r2SCAN predicts that Rb2CdSiO4 (C2221) has a calculated minimum direct band gap of 3.24 eV.
HSE06 gives C10H6CaN4O4 (I41/amd) a calculated minimum direct band gap of 4.62 eV and a calculated band-gap energy (incl. SOC) of 4.62 eV.
HSE06 predicts that MnVSbO6 (Pbcn) has a calculated minimum direct band gap of 2.37 eV and a calculated band-gap energy (incl. SOC) of 2.08 eV.
HSE06 predicts that Ho3YN4 (Pm-3m) (remark: 4f levels left out) has a calculated minimum direct band gap of 0.95 eV.
r2SCAN gives Li2YScS4 (P2/m) a calculated minimum direct band gap of 2.10 eV.
HSE06 predicts that RbNpTaO6 (Imma) has a calculated minimum direct band gap of 3.43 eV.
HSE06 predicts that NaLiFe2Cl8 (I-4m2) has a calculated minimum direct band gap of 3.63 eV.
HSE06 gives LiSrLa3MnO8 (Amm2) a calculated minimum direct band gap of 3.61 eV.
HSE06 gives Pm2MgTiO6 (P21/c) (remark: 4f levels left out) a calculated minimum direct band gap of 5.12 eV.
r2SCAN+rVV10 gives K4AgCl6 (P4/mnc) a calculated minimum direct band gap of 0.51 eV.
r2SCAN+U predicts that BaV(AsO4)2 (C2/m) has a calculated minimum direct band gap of 1.49 eV.
HSE06 predicts that Li2YNpCl8 (P2/m) has a calculated minimum direct band gap of 3.17 eV.